First-principles data

a free-standing (0001) film of 6 cation layers cut from wurtzite (P63mc) ZnO (2×2 cell, with 2 × (Cl⁻ added on the positive face and H⁺ added on the negative face) per 36 Å² cell) was studied in r²SCAN+rVV10 (remark: not checked against measurements), where its mean M–(μ_3-Cl) bond distance on the face with positive bound charge equals 2.49 Å, its average Bader charge of 3-fold coordinated Cl on the positive polar surface equals -0.62 e, its mean M–(μ_4-O) bond distance on the face with positive bound charge equals 1.98 Å and its average Bader charge of 4-fold coordinated O on the positive polar surface equals -1.26 e.